{"formula": "Sr2AlNbO6", "sg": "P4/mmm", "xc": "PBEsol", "Voigt–Reuss–Hill shear modulus [GPa]": 114.4, "E_VRH [GPa]": 282.3, "Poisson's ratio (Voigt–Reuss–Hill average)": 0.234, "longitudinal acoustic velocity (polycrystalline average) [km/s]": 7.787, "speed of sound (shear waves, polycrystal) [km/s]": 4.588, "elastic Debye temperature θ_D [K]": 662.0}
{"formula": "AgGaTe2", "sg": "P-4m2", "xc": "r²SCAN", "Voigt–Reuss–Hill shear modulus [GPa]": 16.93, "E_VRH [GPa]": 45.32, "c11 [GPa]": 74.01, "c12 [GPa]": 25.24, "c13 [GPa]": 39.25, "c33 [GPa]": 65.34}